Calculated properties

At the PET-OMAD-S (machine-learned potential) level, TiZnRh2 (P4/mmm, tetragonal) (remark: doubtful: the cell and its end members may not have kept one structure) shows an enthalpy of mixing ΔH_mix from the Pm-3m end members TiRh3 and TiZn3 of -217.4 meV atom⁻¹.